First-principles data

Calculations on a dilute Cd solute in MgZr3N4 (I4/mmm) with DFT-r2SCAN yield an E$_{sol}$(Cd_Mg) of 1.84 eV, an enthalpy of solution of Cd substituting for Mg at the solubility limit of 1.84 eV and a misfit volume of substitutional cadmium on the magnesium sublattice of 5.0 Å^3.